{"formula": "3C-SiC", "case": "Ga interstitial migration, path: the lowest for long-range travel, charge +3", "xc": "hybrid DFT (HSE06)", "remark": "a rival form or path lies close; not checked against measurements", "ΔVm (> 0 if the migration barrier rises under compression) [Å^3]": 1.7, "strain derivative of the migration barrier for biaxial strain in the (001) plane (tensile positive) [meV/%]": -33, "smallest signed change in migration barrier per unit tensile strain over all orientations, uniaxial stress along [110] [meV/%]": -60, "max. dE_m/dε over orientations (uniaxial stress ∥ [110], tensile ε > 0) [meV/%]": 25}